Simulation summary

r2SCAN+rVV10 predicts that Ce-substituted perovskite SrZrO₃ (1 Ce on Zr sites per 8 formula units) (relaxed to zero stress, P1̄ symmetry) (remark: not checked against measurements) has an average bond length d_av of Sr of 2.658 Å, a shortest Sr bond length of 2.467 Å, an ECN of Sr of 7.5, a maximum displacement d_max of Sr from its ideal site of 0.23 Å, an average bond length d_av of Zr of 2.103 Å and a shortest Zr bond length of 2.067 Å. HSE06 on r2SCAN geometries predicts that an In atom (bonded to 6 O; 3.10 Å from the defect) at an O vacancy holding two H (charge 0; as two H on metals; the missing O was bonded to 2 In and 1 Ga; nearest metals Ga at 1.7 Å, In at 2.2 Å, In at 2.2 Å, In at 3.6 Å and Ga at 3.7 Å) in amorphous InGaO_x (In/Ga = 1/1) (remark: such values missed their lab check, which had only other elements; a learned potential made the glass) has a C_Q(¹¹⁵In) of 214 MHz. ωB97M-V/SMD//B3LYP-D4 with no outer waters gives the aqueous conversion of [Ru(NO3)2(H2O)4] (octahedral, singlet, ligand bound by 2 O) to [Ru(NO3)2(H2O)3] (octahedral, singlet, ligand bound by 3 O) (balanced by liquid water; ligand, in any protonation state: nitrate) (remark: not checked against measurements) a standard-state Gibbs free energy change (25 °C) of 16.0 kJ/mol. ωB97M-V/SMD//B3LYP-D4 predicts that aqueous Si-N scission of Si(NH₂)(OH)₂-NH₂ (SiN cluster model) by 2 HF (3 extra explicit H2O, [preassociated etchant] = 1 M, associative mechanism) (remark: this method missed its lab check) has a Gibbs free energy of the reactant complex relative to the separated reactants at 25 °C of -12.5 kJ/mol, a Gibbs free energy of the first transition state (Si-F bond formation) relative to the separated reactants at 25 °C of 1.3 kJ/mol, a G(first intermediate, adduct) − G(separated reactants) at 25 °C of -48.4 kJ/mol, a Gibbs free energy change from the isolated reactants to the second transition state (involving 2 H transfers) at 25 °C of -38.5 kJ/mol, a ΔG of the second intermediate vs. separated reactants (adduct, 25 °C) of -84.8 kJ/mol and a ΔG(TS3, Si–F formation) vs. separated reactants at 25 °C of -48.0 kJ/mol. PBE0-D3(BJ) on r2SCAN+rVV10 geometries predicts that the reaction Si-O + NH3 → Si-NH2 + H-O of one molecule with one Si-O bond in amorphous SiO2 of low density (at one 1.63 Å bond picked for a low transition state and for a low product, with the attacked Si bonded to 4 O, and the leaving O to 2 Si at an angle of 160° to the bond) (remark: not checked against measurements; the glass is a bond-switching model) has an insertion energy of the intact molecule from the gas phase to a site beside the bond in the empty glass of -0.85 eV. LDA gives a bilayer of H-MoSTe (Te-Mo-S from the bottom) on H-MoSTe (S-Mo-Te from the bottom) in AbA CbC stacking (stacking order: bottom → top, anions: uppercase) (remark: not checked against measurements) an energy measured from that of the AbA BaB registry of 64.72 meV per unit cell, a vertical distance between the nearest atomic planes of adjacent layers of 3.809 Å, a rigid-layer shear mode frequency of 2.9 cm⁻¹ and a wavenumber of the rigid-layer breathing mode of 22.8 cm⁻¹. r²SCAN predicts that an excess oxygen atom in a-Cu₅₀Ta₅₀ (in one cell, at the highest saddle of the easiest endless path, with nearby atoms Cu 1.93, Ta 2.01, Ta 2.06, Ta 2.36 Å away) (remark: a learned potential made the glass) has an ω_im of O in the fixed host, lowest of three modes of 202 cm⁻¹, a vibrational wavenumber of O in the frozen host (intermediate of three modes) of 426 cm⁻¹ and a ν_max of the three O modes (host fixed) of 548 cm⁻¹. GGA-PBEsol predicts that a lone Rh adatom on stepped Pd(111) at the B step (triangular microfacet) (remark: the adatom is metastable, as it's lower once it enters or rearranges the surface) has a distance to the nearest Pd atom at the step's foot of 2.52 Å, a Bader atomic charge at the step foot of 0.10 e and an absolute value of the Hirshfeld magnetic moment at the step's foot of 0.94 Bohr magnetons. HSE06 on r2SCAN geometries predicts that an O atom (bonded to 1 In and 3 Zn; 3.71 Å from the defect) at interstitial H (charge -1; as H on metal; nearest metals Zn at 1.9 Å, In at 1.9 Å, Zn at 2.1 Å, Zn at 2.2 Å and In at 3.4 Å) in amorphous In-Ga-Zn oxide (In:Ga:Zn = 2:1:3) (remark: such values missed their lab check; a learned potential made the glass; usually not the lowest form at this charge; includes a lasting rearrangement of the glass; the sign means little, as η is near 1) has a ¹⁷O quadrupole coupling C_Q (eQV_zz/h) of -1.75 MHz. PBEsol on HSE06 geometries predicts that Pd_Ti in rutile TiO₂ (charge +1, spin 1/2, about C1 symmetry, nucleus: Ti with 6 O at 1.89 to 2.04 Å, 4.57 Å from the atom with the most spin) (remark: not checked against measurements; a lower, rearranged state exists) has a ⁴⁷Ti QCC of -14.3 MHz. RPBE//rev-vdW-DF2 predicts that the reaction SiH3OC(CH3)(CHC(CH3)(O))* → SiH2OC(CH3)(CHC(CH3)(O))* + H* on Ir(100) (remark: it probably has a faster way to split; the saddle is mainly another motion than the bond's breaking) has an apparent activation barrier, referenced to the gas-phase reactant of 0.10 eV. r2SCAN+rVV10 predicts that a single Au adatom on W(110) under 1.5% of biaxial compression (remark: not checked against measurements) has an E_d (hopping, easiest direction) of 0.262 eV. rev-vdW-DF2 predicts that the reaction Co(acac)2* → Co(acac)* + acac* on Si-terminated CoSi2(111) precovered with 2.7 N(CH3)2 per nm² (1.49 nm² cell, acac: acetylacetonate) (remark: this method missed its lab check on clean surfaces' barriers) has a forward activation barrier from the adsorbed reactant of 0.20 eV, an apparent activation barrier, referenced to the gas-phase reactant of -1.37 eV and a transition-state energy relative to that on the clean surface, both referenced to the gas phase of 0.02 eV. HSE06 on r2SCAN geometries predicts that a Ga atom (bonded to 5 O; 3.65 Å from the defect) at an O vacancy holding one H (charge +1; as H on metal; the missing O was bonded to 3 Ga; nearest metals Ga at 1.7 Å, Ga at 1.9 Å, Ga at 2.8 Å, Ga at 2.9 Å and Ga at 3.2 Å) in amorphous Ga₂O₃ (remark: such values missed their lab check; a learned potential made the glass) has a ⁷¹Ga NMR quadrupolar coupling parameter C_Q of -14.2 MHz. HSE06 on r2SCAN geometries predicts that an H atom (neighbours In at 1.84 Å (which has 4 O), In at 2.18 Å (5 O); nearest O at 2.68 and 2.69 Å) at an O vacancy with one H 2.5 Å away (charge -1; as H on metal; the missing O was bonded to 3 In; the metals nearest to the vacant site are In at 1.7 Å, In at 2.0 Å, In at 2.5 Å, In at 3.3 Å and In at 4.0 Å) in amorphous In₂O₃ (remark: such values missed their lab check, which had only other elements; a learned potential made the glass; it may ionize in a larger cell; metals trap two of the electrons, and in HSE06 such forms are almost never as stable as charge +1) has a C_Q (e²qQ/h) of ²H of 0.038 MHz and an asymmetry parameter of the nuclear quadrupole interaction of 0.48. r2SCAN+rVV10 predicts that antipolar orthorhombic Pbca Hf₀.₅Zr₀.₅O₂ (polar-phase (011) in-plane lattice, ε_∥ = 0%, this phase in its lowest-energy epitaxial orientation, single quasirandom Hf₁₆Zr₁₆O₆₄ supercell) (remark: not checked against measurements) has a minimum pseudocubic lattice parameter of 5.013 Å, an intermediate pseudocubic lattice parameter of 5.068 Å and a longest pseudocubic lattice constant of 5.250 Å. r2SCAN on r2SCAN+rVV10 geometries gives an F atom (bonded to Si, and to Hf of the surface; one of 3 alike) of intact adsorbed SiF4 on a-HfO₂ with F coverage of 6.7 nm⁻² (at a coverage of 0.84/nm²) (remark: one small patch, and a learned potential made the glass; the surface is metastable, as it has a lower form; a bond of the surface opens) a ground-state partial charge on F from Bader analysis of -0.81 e, a F Bader charge (core-hole state, incl. hole charge) of -0.03 e, an adsorbate Bader electron gain in the core-hole state (overstates charge transfer) of 0.19 and a range of initial-state F 1s core-level shifts among like atoms (max − min) of 0.31 eV. r²SCAN gives a Ga atom (neighbours O at 1.82, 1.85 and 1.90 Å; H at 1.64 Å; nearest metal Ga at 3.03 Å; 1.64 Å from the defect) at an O vacancy holding one H (charge -1; as H on metal; the missing O was bonded to 1 Ga and 2 Zn; nearest metals Ga at 1.8 Å, Zn at 1.9 Å, Zn at 2.5 Å, Ga at 2.9 Å and Zn at 3.4 Å) in a-In–Ga–Zn–O with cation ratio In:Ga:Zn = 1:3:6 (remark: such values missed their lab check; a learned potential made the glass; it may ionize in a larger cell; metals trap two of the electrons, and in HSE06 such forms are almost never as stable as charge +1) a ⁷¹Ga NMR quadrupolar coupling parameter C_Q of 15.7 MHz and an asymmetry parameter of the nuclear quadrupole interaction of 0.58. PBEsol + Kubo-Greenwood predicts that randomly located aluminum vacancy defects (V_Al) in Ni₅Al₃ [Cmmm, #65] (defect site fraction 6.2/100 overall, 17% on Al sites, FM initial guess, static ions, mean over x, y and z, σ = σ_↑ + σ_↓) (remark: the extrapolation to zero broadening is over 20% unsure; spin mixing could raise it) has a ρ_0 of 75.5 micro-ohm cm and a concentration-normalised residual resistivity of the defects of 12 μΩ cm per % of sites. r²SCAN predicts that an In atom (bonded to 6 O; 3.56 Å from the defect) at an O vacancy holding one H (charge -1; as H on metal; the missing O was bonded to 4 Zn; nearest metals Zn at 1.8 Å, Zn at 1.8 Å, Zn at 2.0 Å, Zn at 2.1 Å and Zn at 2.9 Å) in amorphous InZnO_x (In/Zn = 1/2) (remark: such values missed their lab check, which had only other elements; a learned potential made the glass; it may ionize in a larger cell; metals trap two of the electrons, and in HSE06 such forms are almost never as stable as charge +1) has a C_Q(¹¹⁵In) of 221 MHz and an asymmetry parameter of the nuclear quadrupole interaction of 0.78. rev-vdW-DF2//r2SCAN+rVV10 predicts that the removal of one surface atom as GaF3(g) on GaN(10-10), with one NH2 on each top Ga and one H on each top N, after replacing 6.1 NH2 per nm² by F (0.99 nm² cell) (remark: not checked against measurements; an upper bound) has an energy of removal at the most favourable site found, using surface ligands where any are needed of 6.58 eV. LAK on r2SCAN geometries gives Mg-doped Si (Fd-3m, 3.12 at.% substitutional Mg, 1.5×10²¹ cm⁻³) (periodic dopants in the neutral charge state, lattice vectors of the r2SCAN-relaxed undoped host, spin-orbit effects omitted) (remark: not checked against measurements; its carriers are neither clearly free nor bound) a magnetic moment per dopant atom of 0.34 Bohr magnetons, a magnetic moment of the magnesium atom of 0.01 Bohr magnetons and a contribution of Mg's neighbours to the magnetic moment of 0.08 Bohr magnetons. PBEsol ΔSCF on r2SCAN+rVV10 geometries predicts that a C atom (in C2H5N; bonded to 2 H and N, and to 2 Co of the surface) of the adsorbed product of the step NMe2* → MeN=CH2* + H* (earlier: NMe2 is adsorbed alone) on clean Co(0001) (at a coverage of 1.19/nm²) (remark: not checked against measurements; the product may have lower forms) has a core-level C 1s binding-energy shift (relative to C bonded to 3 H and N in gaseous HNMe2, after adding the adsorbate-free surface's work function) of -1.32 eV. HISS + transition-state theory with a kT/h prefactor gives a Si DB with three O nearest neighbours near the Si(001)/SiO₂ interface (model #4) (3.3 Å into the amorphous SiO2 from interface 1, total charge +1, reaction: Si-H + H on an anion → bare Si + H2) (remark: one path at one site in one model; the same calculation in HSE06 missed its lab check) a log10 of the ZPE-corrected forward rate constant in s⁻¹ at 125 °C of 0.6, a log10 of the ZPE-corrected forward rate constant in s⁻¹ at 400 °C of 5.8, a log10 k_r (s⁻¹, ZPE-corrected, T = 125 °C) of 9.4 and a log10 k_r (s⁻¹, ZPE-corrected, T = 400 °C) of 11.1.